When an O atom (of a hydroxyl; neighbours Zn at 2.04 Å (which has 4 O), Zn at 2.09 Å (5 O), In at 2.15 Å (6 O); H at 0.987 Å; 0.99 Å from the defect) at interstitial H (charge +1; as a hydroxyl; nearest metals Zn at 2.4 Å, Zn at 2.5 Å, Zn at 2.6 Å, In at 2.7 Å and Zn at 2.9 Å) in amorphous InGaZnO4 (a-InGaZnO4) is calculated with r²SCAN with half a core hole (remark: such values missed their lab check; a learned potential made the glass; includes a lasting rearrangement of the glass), the shift of the onset of the O K-edge absorption (relative to the same atom without the defect) is 2.15 eV and the shift of the centroid of the O K-edge absorption (relative to the same atom without the defect) is 1.33 eV.